Relaxed structures from a DFT study of gaseous NiCl2(NCMe); name: (acetonitrile)dichloronickel

They can include metastable forms and fragments. An ion may have rearranged or come apart. Learned potentials proposed many of the starting structures.

The anion of NiCl(NCMe) (2 C, 1 Cl, 3 H, 1 N and 1 Ni atoms, charge -1, singlet), relaxed in ωB97X-D3(BJ):
8
pbc="F F F"
Ni -1.284 0.216 1.342
Cl -1.608 -0.459 3.379
C 0.898 -0.164 -0.911
C -0.33 0.288 -0.195
N -1.321 0.978 -0.373
H 0.914 -1.255 -0.966
H 1.786 0.147 -0.354
H 0.944 0.25 -1.923
